MACE-MPA-0 (machine-learned potential) gives trigonal Ba2EuSb2 in #164 an enthalpy of formation of -0.94 eV per atom.